{"formula": "α-cristobalite SiO2(101) surface with a single-silanol density of 4.9 nm⁻²", "case": "reaction O-H* + AlMe3 → O-AlMe2* + CH4 (first ligand exchange), slab model with a 1.63 nm² lateral cell", "xc": "RPBE//r²SCAN+rVV10", "remark": "r2SCAN+rVV10 missed its lab check on barriers", "forward reaction barrier from the adsorbed state [eV]": 0.41, "transition-state energy relative to the separated reactants [eV]": 0.19, "barrier for the back reaction of the adsorbed products [eV]": 1.86}
{"formula": "Si(111) whose top-layer Si atoms each carry one H", "case": "etch step (*Si)SiHF2 → *SiH + SiF2(g) (SiF2 leaving), periodic surface cell, 1.15 nm² in area", "xc": "ωB97M-V//r²SCAN+rVV10 with a CCSD(T) cluster correction", "remark": "r2SCAN+rVV10 missed its lab check on barriers", "activation barrier [eV]": 2.45, "E_TS − E_products(ads) [eV]": 0.93}